First-principles data

Ga₂IrTi₅ (space group #139); vdW-DF-C09; density of states within about 0.2 eV of the Fermi level: 0.660 states/eV per atom
WMoC₂ (space group #187); v2-sregTM; density of states within about 0.2 eV of the Fermi level: 0.181 states/eV per atom; mean Fermi velocity: 5.105 10⁵ m/s
BiBaF₆ (space group #166); optB88-vdW; density of states within about 0.2 eV of the Fermi level: 0.418 states/eV per atom
NiCoRuSi₆ (space group #44), at 6 GPa; DFT (PBEsol); density of states within about 0.2 eV of the Fermi level: 0.321 states/eV per atom
Mo₅Ti₃ (space group #44); hybrid DFT (HSE06); density of states within about 0.2 eV of the Fermi level: 0.822 states/eV per atom
Ga₄MnNi₃La₂ (space group #115); hybrid DFT (HSE06); density of states within about 0.2 eV of the Fermi level: 0.546 states/eV per atom; spin polarisation near the Fermi level: 6.52 %; largest spin moment on one atom: 4.273 μB
Sn₃AuBa (space group #107), (001) in-plane biaxial strain of -3%, no out-of-plane cell relaxation; DFT (PBEsol); density of states within about 0.2 eV of the Fermi level: 0.211 states/eV per atom; energy relative to the unstrained cell: 22.27 meV/atom; mean in-plane stress, positive in tension: -4.582 GPa
NiCo₃Fe₄ (space group #139), fixed Fe₄Co₃Pt cell; DFT (PBEsol); density of states within about 0.2 eV of the Fermi level: 0.948 states/eV per atom; spin polarisation near the Fermi level: -68.98 %; largest spin moment on one atom: 2.724 μB; magnetocrystalline anisotropy (positive for an easy axis): 0.140 meV/atom; magnetocrystalline anisotropy per volume (positive for an easy axis): 1.922 MJ/m³; orbital moment of the most magnetic element: 0.064 μB
Ga₃PtY₄ (space group #44), at 0.5 GPa; DFT (r2SCAN); density of states within about 0.2 eV of the Fermi level: 0.613 states/eV per atom
InFe₂Y₂ (space group #65), -1.6% equibiaxial strain in (010); hybrid DFT (HSE06); density of states within about 0.2 eV of the Fermi level: 0.528 states/eV per atom; energy relative to the unstrained cell: 5.242 meV/atom; mean in-plane stress, positive in tension: -2.557 GPa
In₃MgBa (space group #119), +1.5% axial strain along [100] at fixed cross-section; hybrid DFT (HSE06); density of states within about 0.2 eV of the Fermi level: 0.272 states/eV per atom
ZnCuCoSr (space group #160), fixed SrPdCuZn cell; DFT (PBEsol); density of states within about 0.2 eV of the Fermi level: 0.868 states/eV per atom; mean Fermi velocity: 2.748 10⁵ m/s; spin polarisation near the Fermi level: -36.02 %; shear modulus (Hill average): 24.38 GPa; Young's modulus (Hill average): 61.38 GPa; elastic constant C11: 109.8 GPa
TaW₅ (space group #123); SCAN; density of states within about 0.2 eV of the Fermi level: 0.374 states/eV per atom
Nb₆Ta (space group #139); HISS; density of states within about 0.2 eV of the Fermi level: 1.126 states/eV per atom
In₂Cu₂NiAuTi₂ (space group #115), fixed Zr₂AuNiCu₂In₂ cell; DFT (PBEsol); density of states within about 0.2 eV of the Fermi level: 0.364 states/eV per atom
Pd₆FeHf (space group #123); DFT (LDA); density of states within about 0.2 eV of the Fermi level: 0.551 states/eV per atom; spin polarisation near the Fermi level: -23.69 %; largest spin moment on one atom: 3.336 μB; magnetocrystalline anisotropy (positive for an easy axis): 0.022 meV/atom; magnetocrystalline anisotropy per volume (positive for an easy axis): 0.248 MJ/m³; orbital moment of the most magnetic element: 0.083 μB